Calculated properties

formula  symmetry  case  method  remark  result
Nb16CuPt  Cmmm  -  SCAN+rVV10  -  D(E) averaged from about 0.4 eV below to about 0.4 eV above EF 0.939 states/eV per atom
tetragonal silicon disulfide  I-42d  chromium substitutional on silicon, 1 in 8  SevenNet-0 (machine-learned potential)  -  ΔE_sub 0.88 eV
V2In(100)  I4/mmm  7.9 Å film  HSE12s  -  D(E) averaged from about 0.2 eV below to about 0.2 eV above EF 0.571 states/eV per atom
K2RuF2Cl4  C2/m  neutral ruthenium interstitial, 36-atom cell  r2SCAN+rVV10  -  net spin magnetisation per cell 10 μ_B; largest on-site spin moment 1.809 μ_B
Nb3Mo2Ru  Cmmm  (010) surface, 20.2 Å film  HISS  -  work function φ 4.35 eV
platinum  I4/mmm  substitutional gold atom, 1 in 32  rMS-RPBEl  doubtful: it includes the strain energy of another functional's geometry  ΔE_sub 0.44 eV
CaCu6O8  Fm-3m  Cl substituting for O, 1 in 32  HSE  -  ΔE_sub 1.15 eV
CrTiCN  P-1  neutral titanium vacancy (next to 2 C and 4 N), 32-atom cell, from the pure elements  GGA-PBEsol  -  E_form 4.65 eV